(Zn, Ti) co-doped layered hexagonal GaN with 4.17% Zn and 4.17% Ti on the cation sites, layers held flat, cell and ions relaxed to zero stress, single Ga₄₄Zn₂Ti₂N₄₈ SQS cell by r²SCAN+rVV10 -> cell volume per cation 22.25 Å³, lattice parameter ratio c/a 1.417
α-cristobalite SiO2(101) with 4.9 single silanols per nm², reaction O-BCl2* + NH3 → O-BCl(NH2)* + HCl (co-reactant's ligand exchange; following O-H* + BCl3 → O-BCl2* + HCl; the grafted B is bonded to one O of the surface), 1.63 nm² cell by ωB97M-V//r²SCAN+rVV10 (remark: r2SCAN+rVV10 missed its lab check on barriers; other bonds change too) -> max(E_j − E_i) over all states i and later states j of the reaction path, including the desorbed state 1.13 eV
Sc- and F-doped o-ZrO₂ (Pca2₁), Sc on 3.12% of cation sites and F on 1.56% of anion sites, cell and ions relaxed to zero stress, single Zr₃₁ScO₆₃F SQS cell by DFT-HSE06 (remark: not checked against measurements) -> calculated energy gap (counting any defect levels) 5.57 eV
Cu2O(100) with 5.6 bridging OH per nm² (a model of copper's native oxide), reaction MoCl5 → MoCl4* + Cl*, 1.43 nm² cell, gas at 10 Pa by transition-state theory on rev-vdW-DF2//r²SCAN+rVV10 (remark: this method missed its lab check on sticking probabilities; a lower path may exist; a spin crossing wasn't calculated; an electron probably moves on adsorption; includes a rearrangement of the surface; with estimated vibrations) -> common logarithm of the forward reaction rate coefficient (per second, from the adsorbed state) at 250 °C 8.8
the gas-phase reaction SiI3OCH3 → SiHI3 + HCHO by ωB97M-V//PBE0-D3(BJ) (remark: this method missed its lab check on main-group barriers) -> activation enthalpy at 298 K (one step) 323.4 kJ/mol
gas-phase dissociation Mg(EtCp)2⁻ → Mg(EtCp) + EtCp⁻ by ωB97M-V//ωB97X-D3(BJ) (remark: not checked against measurements; the ion is at best metastable) -> dissociation energy at 0 K 1.45 eV
HfN [Fm3̄m], random substitution of nitrogen by carbon, N-site fraction 12%, overall site fraction 5.8/100, no phonons, direction-averaged by r²SCAN + Kubo-Greenwood on PBEsol geometries (remark: not checked against measurements) -> ρ_0 3.4 μΩ·cm, specific residual resistivity of the defects ρ_0/c 0.59 μΩ cm per % of sites
CuAu-I ordered In₀.₅Ga₀.₅As [P4̄m2], V_As–Hᵢ pair, alternating In and Ga (001) planes (real alloy largely random), charge state 0 by DFT-r2SCAN (remark: the vacancy's electrons may be shared out unevenly) -> q_Bader(As) averaged over 2 atoms 4.1 Å from the defect center -0.69 e, q_Bader(As) averaged over 2 atoms 4.3 Å from the defect center -0.69 e, Ga Bader charge (one atom, 4.5 Å from the defect center) 0.68 e, As Bader charge (one atom, 4.7 Å from the defect center) -0.69 e, Ga Bader charge (one atom, 5.1 Å from the defect center) 0.67 e